| compound | system | method | remark | result |
|---|---|---|---|---|
| OH-terminated α-quartz SiO2(0001) (geminal silanols, 9.7 OH/nm²) | etch step (*O)2SiF2 + CH3F(g) → (*O)SiF3 + *OCH3 (CH3F breaking the Si-O back bond), 1.44 nm² cell | transition-state theory on HSE06-D3(BJ)//r2SCAN+rVV10 | r2SCAN+rVV10 missed its lab check on barriers | log10 of the forward rate per vacant site (s⁻¹) from the gas at a reactant partial pressure of 1 Torr and 25 °C -51.6; log10 of the forward rate per vacant site (s⁻¹) from the gas at a reactant partial pressure of 1 Torr and 250 °C -28.9; log10 of the forward rate per vacant site (s⁻¹) from the gas at a reactant partial pressure of 1 Torr and 600 °C -16.6; log₁₀ of the surface reaction rate constant k (s⁻¹) from the adsorbed state at 25 °C -48.1; log₁₀ of the surface reaction rate constant k (s⁻¹) from the adsorbed state at 250 °C -23.0; log₁₀ of the surface reaction rate constant k (s⁻¹) from the adsorbed state at 600 °C -9.6 |
| Ge(100)-(2×1), with one H on each dimer atom | etch step (*Ge)2(*GeH)GeH + HF(g) → (*Ge)2(*GeH)GeF + H2(g) (HF replacing H), 1.28 nm² cell | transition-state theory on rev-vdW-DF2//r2SCAN+rVV10 | r2SCAN+rVV10 missed its lab check on barriers | log10 of the forward rate per vacant site (s⁻¹) from the gas at a reactant partial pressure of 1 Torr and 25 °C -13.7; log10 of the forward rate per vacant site (s⁻¹) from the gas at a reactant partial pressure of 1 Torr and 250 °C -6.2; log10 of the forward rate per vacant site (s⁻¹) from the gas at a reactant partial pressure of 1 Torr and 600 °C -2.1; log₁₀ of the surface reaction rate constant k (s⁻¹) from the adsorbed state at 25 °C -7.8; log₁₀ of the surface reaction rate constant k (s⁻¹) from the adsorbed state at 250 °C 0.9 |